Computed values

With DFT-r2SCAN, we obtain for Y2Ni4CuP3 (P-4m2, no. 115) a bare Drude plasma energy of 3.67 eV, a minimum Drude plasma frequency over polarization directions of 2.49 eV, an energy of the lowest-lying plasmon of 17.80 eV, a negative of the ratio of the real to the imaginary part of the permittivity at 633 nm of 0.14, a solar absorptance of an opaque sample of 47 % and a light transmittance τv of a 10 nm layer of 36 %.
Calculations on Mg14ZnAlO16 (Pmmm, no. 47) with DFT-r2SCAN yield a bare Drude plasma energy of 1.55 eV, a minimum Drude plasma frequency over polarization directions of 0.24 eV, an energy of the lowest-lying plasmon of 1.50 eV, an interband absorption edge of 6.77 eV, a spectral width of the transmission window above the plasmon of 5.27 eV and a solar absorptance of an opaque sample of 79 %.